## Ni2Al3 (space group P-3m1), N trapped at a vacancy of Ni, N next to 4 Al
r2SCAN results
remark: not checked against measurements; the lowest interstitial has a host atom off its site, which may take a high barrier to reach; in the undisturbed crystal it would dissolve less, bind to vacancies more strongly and perhaps move faster
binding energy E<sub>b</sub> between the vacancy and the N interstitial (zero-point vibrations omitted, positive if binding is favourable): 1.25 eV
E<sub>bind</sub>(N_i–vacancy) incl. ZPE (attraction positive): 1.25 eV

## IrO<sub>2</sub> (space group P4<sub>2</sub>/mnm, tetragonal), N at a vacancy trap on the Ir sublattice, N adjacent to 1 O, with O of the host shifted off the regular lattice sites
r²SCAN+rVV10 on rescaled r²SCAN geometries results
remark: not checked against measurements
binding energy E<sub>b</sub> between the vacancy and the N interstitial (zero-point vibrations omitted, positive if binding is favourable): 2.76 eV
N–vacancy binding energy (relative to interstitial N, positive for attraction, with r2SCAN ZPE correction): 2.74 eV